{"formula": "KVMoO6 (potassium vanadium molybdenum oxide)", "sg": "No. 62", "xc": "G0W0 from r2SCAN, before the exciton", "calculated G₀W₀ quasiparticle gap (excitonic effects neglected) [eV]": 5.14}
{"formula": "SrSO4 (strontium sulfate)", "sg": "No. 63", "xc": "hybrid DFT (HSE06)", "calculated E_gap [eV]": 7.82}
{"formula": "FeIK2O6", "sg": "No. 166", "xc": "DFT (r2SCAN)", "signed distance to the hull of all other phases (positive above) [meV atom⁻¹]": 33}
{"formula": "Be2CKN3", "sg": "No. 63", "xc": "r2SCAN+rVV10", "formation enthalpy [eV/atom]": -0.83}
{"formula": "LiCoO2", "sg": "Pmma", "xc": "DFT (r2SCAN)", "net spin moment [μ_B/atom]": 0.00}
{"formula": "V(PO4)F (vanadium fluorophosphate)", "sg": "No. 15", "xc": "r2SCAN+U", "density [g/cm^3]": 3.38, "signed distance to the hull of all other phases (positive above) [meV atom⁻¹]": -3}
{"formula": "Cs4AgBiSe (cesium silver bismuth selenide)", "sg": "No. 160", "xc": "DFT (r2SCAN)", "net spin moment [μ_B/atom]": 0.00}
{"formula": "TiMoAs (titanium molybdenum arsenide)", "sg": "No. 189", "xc": "DFT (r2SCAN)", "net spin moment [μ_B/atom]": 0.00}
{"formula": "K2Na2O3", "sg": "No. 187", "xc": "DFT (r2SCAN)", "net spin moment [μ_B/atom]": 0.00}
{"formula": "CsReH7", "sg": "P4/mmm", "xc": "DFT (r2SCAN)", "net spin moment [μ_B/atom]": 0.00}
{"formula": "RbNaCdO2", "sg": "C2/c", "xc": "DFT (r2SCAN)", "formation enthalpy [eV/atom]": -1.31}
{"formula": "ErAgW2O8 (erbium silver tungsten oxide)", "sg": "No. 12", "xc": "hybrid DFT (HSE06)", "formation enthalpy [eV/atom]": -2.30}
{"formula": "RbScSiO4", "sg": "P63", "xc": "DFT (r2SCAN)", "volume [Å3/atom]": 17.4}
{"formula": "C3N2S6", "sg": "No. 1", "xc": "hybrid DFT (HSE06)", "calculated E_gap [eV]": 1.39}
{"formula": "Ba2Mn3FeSb4", "sg": "Cmme", "xc": "DFT (r2SCAN)", "volume [Å3/atom]": 27.6}
{"formula": "La2FeGaO6 (lanthanum iron gallium oxide)", "sg": "No. 14", "xc": "r2SCAN+U", "volume [Å3/atom]": 12.1}